DFT results

| formula | space group | case | method | remark | 3D migration barrier of interstitial H (HSE06) [eV] |
|---|---|---|---|---|---|
| Pr₂Ti₂O₅S₂ | I4/mmm | - | a search for hops corrected in HSE06 (with a learned potential, which alone relaxed some or all structures) | - | 1.1 |
| perovskite LaVO₃ | Pnma | ion: H, by: interstitial, directions: 3 | HSE06 (on a learned potential's structures, which DFT didn't relax again where its forces were small, with any size correction from that potential's own relaxations, and in HSE06's lattice) | - | 0.53 |
| rhombohedral KNbO₃ | - | ion: H, by: interstitial, directions: 3 | a search for hops corrected in HSE06 (with a learned potential, which alone relaxed some or all structures) | - | 0.63 |
| Magnéli phase V₄O₇ | - | - | HSE06 (on a learned potential's structures, which DFT didn't relax again where its forces were small, with any size correction from that potential's own relaxations, and in HSE06's lattice) | here with no correction for the supercell's size | 1.5 |